wurtzite BeO (#186), +3% uniaxial strain along [11-20], other dimensions held | HSE06@PBE | calculated band gap 9.13 eV; vs lab value: unstrained BeO (P63mc): band gap 10.6 eV
PdCu5Sn2 (Pm) | AM05 | calculated band gap 0.00 eV
AlCu2InO4 (#164), -0.8% biaxial strain in the (0001) plane | PBE+D3 | calculated band gap 0.73 eV
Ge2PbC3 (#156), -0.75% uniaxial strain along [0001] | PBEsol | calculated band gap 0.00 eV